First-principles data

ordered Zr0.75Hf0.25O2 [Pmm2], shear strain of +4.5% between the [100] and [010] directions by r²SCAN → strain energy Es 12.54 meV/atom, τ 7.944 GPa
YAuAg [I4mm] by GGA-PBEsol → mass density 10.73 g cm⁻³, mean nearest-neighbour (NN) spacing 2.951 angstrom, cell length a 3.679 angstrom, length of lattice vector c 9.000 angstrom, mean Y-site bond distance (CN = 10) 3.005 angstrom
Sn3Si3N8 [C2], +1.5% uniaxial strain along [001] by HSE → cell length a 9.724 angstrom, cell length b 6.987 angstrom, length of lattice vector c 6.855 angstrom, mass density 5.447 g cm⁻³, mean nearest-neighbour (NN) spacing 1.797 angstrom, d_min(Si–first shell) 1.704 angstrom
PtRh3Al4 [Im-3m] by WC → theoretical band gap Eg 0.00 eV
MgHg2Te3 [Imm2] by r²SCAN → average electron effective mass 0.06 m_0
B4NP2Sb [Pmm2] by PET-MAD-S 1.6 (machine-learned potential) → formation enthalpy 0.06 eV atom⁻¹
Ir2PtAl3 [P4/mmm] by mBEEF → density of electronic states g(E) within roughly 0.2 eV on either side of the Fermi level 0.203 states/eV per atom
Rb2Li2ZrTe4 [C222] by GGA-PBEsol → theoretical smallest valence-to-conduction band gap at the same k-point 1.489 eV
Ni2In [Pnma], +1.5% strain along [001], no Poisson relaxation by r²SCAN → density of electronic states g(E) within roughly 0.4 eV on either side of the Fermi level 0.767 states/eV per atom, strain energy Es 2.152 meV/atom, uniaxial stress (tension positive) 3.562 GPa
Sr2RuS4 [I4/mmm], at 4 GPa by HSE12 → density of electronic states g(E) within roughly 0.2 eV on either side of the Fermi level 0.197 states/eV per atom
Ba2RuFeO6 [Fm-3m], -1.5% strain applied along the [111] axis by rev-vdW-DF2+U+SOC → density of electronic states g(E) within roughly 0.2 eV on either side of the Fermi level 0.481 states/eV per atom, largest single-site spin moment (m_max) 4.155 μ_B, magnitude of the largest atomic orbital magnetic moment 0.037 μ_B
Gd4MnFe3Si4 [I-42m] by MS1 (remark: doubtful: it includes the strain energy of another functional's geometry) → formation enthalpy -0.47 eV atom⁻¹
Zn4HfGeO8 [C2/m] by HSE → mass density 6.801 g cm⁻³, mean nearest-neighbour (NN) spacing 1.954 angstrom, cell length a 10.48 angstrom, cell length b 5.961 angstrom, length of lattice vector c 6.081 angstrom, β (conventional cell) 124.6 °
NbVInC [P-3m1] by SevenNet-l3i5 (machine-learned potential) → lowest zone-centre optic mode frequency (negative when imaginary) 60.79 cm-1
MgAuP [P63/mmc] by PET-OMat-S (machine-learned potential) → average volume per atom 18.7 Å3/atom
Ba2TiSnO6 [P4/mmm] by MACE-MPA-0 (machine-learned potential) → formation enthalpy -2.76 eV atom⁻¹
nickel trialuminide [P63/mmc], fixed IrAl3 cell by rSCAN → density of electronic states g(E) within roughly 0.2 eV on either side of the Fermi level 0.503 states/eV per atom
orthorhombic potassium metaaluminate, biaxial ε∥ = +0.8%, (001) plane by GGA-PBEsol (remark: doubtful) → harmonic average of the effective mass of holes over crystal directions 4.230 m_0
wurtzite boron monophosphide, shear strain of +6.75% between the [1-100] and [11-20] directions by mBEEF → harmonic average of the effective mass of holes over crystal directions 0.351 m_0, strain energy Es 31.24 meV/atom, τ 12.86 GPa
CO2 [R-3m] by HSE06+D3 (remark: doubtful: two programs disagree under rVV10) → cell length a 5.410 angstrom, length of lattice vector c 5.482 angstrom
hcp Mg [P63/mmc] by EAM (force field) → lowest zone-centre optic mode frequency (negative when imaginary) 131.4 cm-1
ZnMg4SeTe4 [Imm2] by PET-OMat-S (machine-learned potential) → lowest zone-centre optic mode frequency (negative when imaginary) 35.57 cm-1
Ca3Fe2PbO9 [P-3m1] by PET-OMat-S (machine-learned potential) → lowest zone-centre optic mode frequency (negative when imaginary) -197.3 cm-1
MgLi2SiS4 [Aem2] by PBEsol+D3 → average volume per atom 19.6 Å3/atom
Pt2NiPdO8 [P-1] by rVV10 → formation enthalpy -0.63 eV atom⁻¹
xenon [P63/mmc], pressurized to 1.5 GPa by HSE06+BSE → lowest direct exciton binding energy 0.892 eV, energy of the first bright exciton 6.606 eV, RI at 589 nm (incl. excitons) 1.774 [expt.: Xe (solid, Fm-3m) at ambient pressure: exciton binding energy 1 eV (single crystal, n=1 Frenkel exciton), refractive index 1.485 (at 589 nm, 80 K)]
SnH3BrClF [Pnma] by r²SCAN+rVV10 → harmonic average of the effective mass of holes over crystal directions 2.889 m_0
Pb2Cd2SnSe5 [P-1], pressurized to 1 GPa by SG4 → harmonic average of the effective mass of holes over crystal directions 0.347 m_0
VSe [P63/mmc], -1.2% biaxial strain in the (10-10) plane by v2-sregTM (remark: not the ground state) → theoretical band gap Eg 0.00 eV
La3TaS7 [Cmcm] by r²SCAN (remark: doubtful) → harmonic average of the effective mass of holes over crystal directions 1.424 m_0
tantalum(IV) selenide [P-6m2] by TASK → density of electronic states g(E) within roughly 0.4 eV on either side of the Fermi level 0.598 states/eV per atom
copper(II) cyanamide [P63/mmc] by HSE → theoretical band gap Eg 0.00 eV